Computed values

optB88-vdW run on tetragonal WMo in P4₂/mmc finished: volume = 16.2 Å³/atom